1. reaction Si2H6* → 2 SiH3* on Si-terminated IrSi(011) (axes b < a < c) precovered with 5.1 F per nm², 1.57 nm² cell: RPBE//rev-vdW-DF2 (remark: not checked against measurements; an adsorbed state may be short-lived; it may split as it lands) energy of reaction with all species adsorbed separately -2.24 eV
2. otherwise H-terminated Si(110), reaction Cl* + H* → HCl(g) (recombinative desorption) at two top atoms that face each other across a trough (Si-Cl and Ge-H), 1.25 nm² cell: RPBE//r2SCAN+rVV10 (remark: not checked against measurements) reaction energy with products at infinite separation 2.29 eV, reaction energy with products still adsorbed 2.32 eV, desorption energy of the gas-phase product -0.03 eV
3. cyclo[C(CH<sub>3</sub>)CH<sub>2</sub>CH<sub>2</sub>CH<sub>2</sub>CH<sub>2</sub>]* + * → cyclo[C(CH<sub>3</sub>)CH<sub>2</sub>CH<sub>2</sub>CH<sub>2</sub>CH]* + H* on HfN(100) (Hf/N-terminated): RPBE//rev-vdW-DF2 (remark: not checked against measurements) energy of reaction with all species adsorbed separately 0.16 eV
4. fluorinated β-Ga2O3(010), with 11.6 F per nm², ligand transfer F* + CH3COCl → Cl* + CH3COF, which hands Cl to a top Ga atom (originally bonded to 3 F and 2 O), 1.37 nm² cell: RPBE//r2SCAN+rVV10 (remark: not checked against measurements; the ligand ends on another atom; the surface is metastable, as it has a lower form) reaction energy from the strongest-bound state located to the separated products 0.05 eV
5. the reaction HfF4* → HfF3* + F* on Si-terminated HfSi(210) (axes b < c < a): optB88-vdW//rev-vdW-DF2 (remark: this method puts whole depositions too far uphill) energy of reaction with all species adsorbed separately 0.43 eV
6. decomposition of surface-bound AlHF to surface-bound AlH and fluorine adatom on Pt(111): RPBE//rev-vdW-DF2 (remark: this method puts whole depositions too far uphill) energy of reaction with all species adsorbed separately 1.49 eV
7. wurtzite ZnO(0001) fluorinated with 5.6 bridging F nm⁻², etch step *ZnF + *O + HF(g) + HF(g) → *ZnF-F + *O-H + HF(g), where F is shared with Zn and Zn (HF splitting its H-F bond over ZnF and O, with a second HF as the proton's relay), at a site with one O that starts bonded to Zn at 1.95, Zn at 2.01, Zn at 2.04 and Zn at 2.05 Å, 1.08 nm² cell: HSE06-D3(BJ)//r2SCAN+rVV10 (remark: not checked against measurements; the polar slab has an unscreened field) relative energy of the separated products (separated reactants = 0) -0.82 eV
8. the reaction Al(acac)(CH3)* → Al(acac)* + CH3* on Al-terminated Ni2Al3(10-11), acac: acetylacetonate: r2SCAN+rVV10//rev-vdW-DF2 (remark: this method puts whole depositions too far uphill) energy of reaction with all species adsorbed separately 0.53 eV
9. decomposition of surface-bound CH<sub>3</sub>CHCH<sub>2</sub> to surface-bound CH<sub>3</sub>CHCH and hydrogen adatom on Rh(100): RPBE//rev-vdW-DF2 (remark: not checked against measurements) energy of reaction with all species adsorbed separately -0.05 eV
10. amorphous Si2N2O with 1.7 NH2, 3.4 OH and 3.4 NH per nm², etch step (*N)(*O)2Si(OH) + H2O(g) → (*N)(*O)Si(OH)2 + *OH (H2O breaking the Si-O back bond), at the Si that starts bonded to O at 1.62, O at 1.63, O at 1.63 and N at 1.71 Å, whose 1.63 Å bond breaks, 1.18 nm² cell: RPBE//r2SCAN+rVV10 (remark: not checked against measurements; its edge-sharing tetrahedra may be unusually reactive; one patch of a glass that a learned potential made; one site of one small amorphous model; the surface is metastable, as it has a lower form) energy change on forming the product from the separated reactants 0.79 eV
11. decomposition of surface-bound SiHF to surface-bound SiH and fluorine adatom on Ir(100): optB88-vdW//rev-vdW-DF2 (remark: not checked against measurements) energy of reaction with all species adsorbed separately 0.29 eV
12. hydroxylated hexagonal La2O3(0001), with 10.0 OH per nm², reaction OH* + aniline → NHPh* + H2O (surface group's replacement), 1.20 nm² cell: ωB97M-V//r2SCAN+rVV10 (remark: not checked against measurements) ΔE<sub>rxn</sub> from the separated reactants to the separated products, at the most favourable site found 0.29 eV
13. Si<sub>3</sub>H<sub>8</sub>* + F* → SiH<sub>3</sub>SiH<sub>2</sub>SiH<sub>2</sub>* + HF* on the Si-terminated (10-11) surface of hexagonal MoSi<sub>2</sub>: RPBE//rev-vdW-DF2 (remark: not checked against measurements; a bond is so stretched that an adsorbate may be little more than its pieces) energy of reaction with all species adsorbed separately 0.50 eV
14. the reaction Ru(Cp)* → Ru* + (Cp)* on Al-terminated RuAl(100) precovered with 7.4 Al per nm², 1.07 nm² cell: RPBE//rev-vdW-DF2 (remark: this method puts whole depositions too far uphill) energy of reaction with all species adsorbed separately 2.00 eV
15. reaction tmm* → CH2CCH2* + CH2* on Al-terminated NiAl(100), tmm: trimethylenemethane: optB88-vdW//rev-vdW-DF2 (remark: not checked against measurements) energy of reaction with all species adsorbed separately 0.16 eV
16. clean copper (100) surface, reaction ZnEt2 → ZnEt* + Et* (dissociative adsorption), 1.01 nm² cell: RPBE//r2SCAN+rVV10 (remark: not checked against measurements) E(product) − E(separated reactants) 0.05 eV, best-site reaction energy, separated reactants to product (best of the sites found) -0.09 eV